Computed values

compound	symmetry	method	result
GaAl3As2SbP	Pm	PBE+D3	hole effective mass (harmonic mean over directions) 0.170 m₀; largest normal-mode wavenumber at the simulation cell's Brillouin-zone center 385.6 1/cm; ΔH_mix relative to GaAl3As2Sb2 (Pm) and GaAl3As2P2 (Pm) 14.88 meV/atom
rhombohedral lanthanum aluminate	-	LAK	hole effective mass (harmonic mean over directions) 1.679 m₀